Calculated properties

crystal	symmetry	functional	E_form [eV per atom]
AgCu2Sn	P4mm	HSE	0.1